First-principles data

HgBeTe2 (Pmc2_1) by r2SCAN and r2SCAN+rVV10 -> largest linear electro-optic coefficient 7.44 pm/V, maximum n³r 215 pm/V, highest n³r normalized by the relative permittivity in the field direction 15.5 pm/V
ordered MgSnAs1.5P0.5 (C2) by r2SCAN and r2SCAN+rVV10 -> largest linear electro-optic coefficient 4.03 pm/V, maximum n³r 113 pm/V, highest n³r normalized by the relative permittivity in the field direction 9.75 pm/V
Ca2Nb2O7 (P2_1) by DFT (r2SCAN) -> largest linear electro-optic coefficient 18.0 pm/V, maximum n³r 174 pm/V, highest n³r normalized by the relative permittivity in the field direction 5.17 pm/V
Ag2HgI4 (I-4) by r2SCAN and r2SCAN+rVV10 -> largest linear electro-optic coefficient 14.5 pm/V, maximum n³r 173 pm/V, highest n³r normalized by the relative permittivity in the field direction 19.4 pm/V